First-principles data

According to r²SCAN, CaCuTeO5 (C2/c) has a density of 5.17 g/cm^3.
According to r²SCAN, LaNiPtGa2 (P4/nmm) has a density of 9.54 g/cm^3.
At the r²SCAN level, La2PtAu3Zn4 (P-4m2) shows a density of 10.8 g/cm^3.
At the r²SCAN level, NiPd4CuGa2 (P4/mmm) (remark: elastically unstable) shows a density of 10.5 g/cm^3.
According to r²SCAN, potassium tetrafluoroaluminate (KAlF4) (P4/mbm) has a density of 3.03 g/cm^3.
At the r2SCAN+rVV10 level, BiInS2 (P2) shows a density of 6.44 g/cm^3.
At the r²SCAN level, tetragonal double perovskite Sr2CaWO6 shows a density of 5.94 g/cm^3.
At the r2SCAN+rVV10 level, NH4VO3 (Pbcm) shows a density of 2.41 g/cm^3. In experiments on NH4VO3 (Pbcm), the density is 2.326 g/cm³ (orthorhombic).
At the r²SCAN level, La2Pt4InSb3 (P-4m2) shows a density of 11.2 g/cm^3.
According to r²SCAN, Nb3Au (Pm-3n) has a density of 11.1 g/cm^3.
According to r2SCAN+U, CrHfF6 (I4/mmm) has a density of 4.14 g/cm^3.
At the r²SCAN level, AgCuSnF6 (P-31c) shows a density of 4.99 g/cm^3.